Simulation summary

Compound, Case, Method, Remark, Result
non-crystalline Al2O3 with 7.2 surface OH groups per square nanometer, "reaction [C4H9O3P]H* + Ru(EtCp)2 → [C4H9O3P]Ru(EtCp)* + EtCpH (Ru(EtCp)2 = bis(ethylcyclopentadienyl)ruthenium) at a full inhibitor layer of butylphosphonic acid (bound by BuPO3H2 + OH* → PC4H10O3* + H2O; 5.4 per nm²), 1.11 nm² supercell", ωB97M-V//r2SCAN+rVV10, not checked against measurements; an unconfirmed saddle; one patch of a glass that a learned potential made; the reference layer relaxed to a lower form; the slab has a lower form, apparent activation energy relative to the separated reactants 2.98 eV; Ea from the adsorbed state 3.83 eV
bare W(110), "reaction HfCl4 → HfCl3* + Cl* at a full inhibitor layer of acetylacetone (enol) (bound by Hacac → C5H7O2* + ½ H2; 2.7 per nm²), less one molecule per cell,, 1.48 nm² cell", rev-vdW-DF2//r2SCAN+rVV10, not checked against measurements, "apparent activation energy relative to the separated reactants -2.47 eV; Ea from the adsorbed state 0.10 eV; ΔETS, inhibited minus uninhibited surface, each at its best site 0.15 eV; ΔEr for forming the adsorbed products from the non-interacting reactants -2.53 eV"
"model native oxide of Cu: Cu2O(100), bridging OH coverage 5.6 per nm²", "reaction O-[C4H12NSi]* + Ru(EtCp)2 → O-Ru(EtCp)* + [C4H12NSi]EtCp (Ru(EtCp)2 = bis(ethylcyclopentadienyl)ruthenium) at a full inhibitor layer of bis(dimethylamino)dimethylsilane (bound by SiMe2(NMe2)2 + H* → SiC4H12N* + C2H7N; 1.4 per nm²), 1.43 nm² supercell", HSE06-D3(BJ)//r2SCAN+rVV10, "not checked against measurements; from a constrained structure, not a true saddle", apparent activation energy relative to the separated reactants 3.97 eV; Ea from the adsorbed state 4.90 eV
bare Mo(110), "reaction MoOCl4 → MoOCl3* + Cl* at a full inhibitor layer of butylphosphonic acid (bound by BuPO3H2 → PC4H10O3* + ½ H2; 5.9 per nm²), 1.54 nm² cell", optB88-vdW//r2SCAN+rVV10, "not checked against measurements; from a constrained structure, not a true saddle", apparent activation energy relative to the separated reactants 5.46 eV